Simulation summary

Formula & Symmetry & Functional & Theoretical band gap Eg [eV] \\
\hline
orthorhombic Cu₂CdSiO₄ & C222, no. 21 & HSE06 & 2.2 \\